Calculated properties

formula  case  functional  remark  result
amorphous Si$_{3}$N$_{4}$ with surface densities of 4.3 NH$_{2}$ and 4.3 NH per nm²  RuO4 adsorbed on a full inhibitor layer of benzotriazole (bound by benzotriazole + NH2* → C6H4N3* + NH3; 3.4 per nm²), less one molecule per cell,, A = 1.16 nm², P = 10 Pa  transition-state theory on rev-vdW-DF2//r²SCAN+rVV10  not checked against measurements; one patch of a glass that a learned potential made; the slab has a lower form; with estimated vibrations  log10 θ$_{mol}$,eq (fractional, non-reactive) at 250 °C -6.8
the reaction CuCl* + H* → Cu* + HCl* on Al-terminated θ-CuAl2(001)  -  harmonic transition-state theory on r²SCAN+rVV10//rev-vdW-DF2  the same calculation in rev-vdW-DF2 missed its lab check on barriers; a lower minimum lies just before the saddle  log10 k$_{fwd}$ (s⁻¹ per site, unit coverages) at 200 °C -4.4; log10 k$_{fwd}$ (s⁻¹ per site, unit coverages) at 300 °C -1.2; log10 k$_{fwd}$ (s⁻¹ per site, unit coverages) at 400 °C 1.0